First-principles data

Q: What does r²SCAN give for a (010) slab of NbRhO4 (space group P2/c, no. 13) (d_slab = 17.1 Å)?
A: The theoretical Eg^dir is 1.121 eV.

Q: What does PBEsol give for neutral antisite Zn on the Pd sublattice in ZnNiPdSr (space group R3m, no. 160) (supercell of 32 atoms)?
A: The mean density of states in a window of roughly ±0.4 eV centred on EF is 0.513 states/eV per atom.

Task: estimate the HSE03 result for a (101) slab of Ir2Ta (space group I4_1/amd, no. 141) (d_slab = 7.7 Å).
Answer: theoretical Eg 0.00 eV

Task: estimate the HSE06 result for a (10-10) slab of Sn6CuAu3Pd2 (space group P-3m1, no. 164) (d_slab = 7.2 Å).
Answer: theoretical Eg 0.00 eV

Task: estimate the MACE-MPA-0 (machine-learned potential) result for Sn2Ni3Au2 (space group R-3m, no. 166).
Answer: elastic stiffness constant C44 20.50 GPa, polycrystalline Poisson's ratio ν (Hill average) 0.390, longitudinal wave velocity of the polycrystalline aggregate 3.756 km/s, polycrystalline transverse sound velocity 1.597 km/s and Debye temperature from elastic constants 212.1 K

Q: What does r²SCAN give for Mn substituting for Ni (next to 6 Te) in Ni2SbTe3 (space group P-3m1) (1 in 12)?
A: The length of lattice vector a is 7.781 Å, the length of lattice vector c is 5.316 Å, the average nearest-neighbor distance at the 6-coordinate dopant site is 2.776 Å and the change in average atomic volume is 1.816 %.

Task: estimate the r²SCAN result for a (110) slab of NiIrGe2 (space group Pmc2_1, no. 26) (d_slab = 9.1 Å).
Answer: surface energy γ 1.46 J/m2

Task: estimate the r²SCAN result for a (010) slab of CdPb2SeTe2 (space group Imm2, no. 44) (d_slab = 9.3 Å).
Answer: theoretical Eg 0.74 eV